Calculated properties

formula & space group & theory & thermal expansion at 300 K (a) [ppm/K] & thermal expansion at 300 K (b) [ppm/K] & thermal expansion at 300 K (c) [ppm/K] & experimental value \\
\hline
YZnPO & R$\bar{3}$m & DFT (r2SCAN) & 9.2 & 9.2 & 12.7 & - \\
MgNiGe & Pnma & DFT (r2SCAN) & 15.0 & 14.2 & 13.2 & - \\
Zn5Se4S & R3m & DFT (r2SCAN) & 7.8 & 7.8 & 7.7 & - \\
Ga$_{7}$BN$_{8}$ & Cm & DFT (r2SCAN) & 3.3 & 5.6 & 4.0 & - \\
Nb$_{3}$S$_{4}$ & P6$_{3}$/m & DFT (r2SCAN) & 8.4 & 8.4 & 7.7 & - \\
Co$_{3}$Ru & P$\bar{6}$m2 & DFT (r2SCAN) & 10.4 & 10.4 & 21.0 & - \\
β-PbO$_{2}$ & - & DFT (r2SCAN) & 3.1 & 3.1 & 6.8 & linear thermal expansion coefficient = 8.4 10⁻⁶/K (rutile, in the basal plane, 298 K), linear thermal expansion coefficient = 9.3 10⁻⁶/K (along c, 300 K) \\
AlB2-type TiB$_{2}$ & P6/mmm & DFT (r2SCAN) & 3.8 & 3.8 & 7.4 & linear thermal expansion coefficient = 6.6 10⁻⁶/K (hexagonal, in the basal plane, 298 to 1273 K), linear thermal expansion coefficient = 8.6 10⁻⁶/K (hexagonal, along c, 298 to 1273 K) \\
chalcopyrite AgGaSe$_{2}$ & - & DFT (r2SCAN) & 13.5 & 13.5 & -6.2 & linear thermal expansion coefficient = 7.1 10⁻⁶/K (300 K), linear thermal expansion coefficient = -13.3 10⁻⁶/K (chalcopyrite, along c, 301 K, X-ray powder diffraction) \\
zircon (ZrSiO$_{4}$) & - & DFT (r2SCAN) & 2.2 & 2.2 & 4.2 & linear thermal expansion coefficient = 3.7 10⁻⁶/K (zircon, single crystal, in the basal plane), linear thermal expansion coefficient = 6.2 10⁻⁶/K (single crystal, along c, average coefficient) \\
Pd$_{4}$S & P$\bar{4}$2$_{1}$c & DFT (r2SCAN) & 12.5 & 12.5 & 22.0 & - \\
YCo$_{12}$B$_{6}$ & R$\bar{3}$m & DFT (r2SCAN) & 11.2 & 11.2 & 5.3 & - \\